According to r2SCAN+rVV10, the (0001) surface of PbCdBr3 [P-3m1] has a VBM depth below vacuum of 6.35 eV. According to r2SCAN meta-GGA, Ba4Pt3Au [P-3m1] has a magnetization M of 0.00 Bohr magnetons per atom.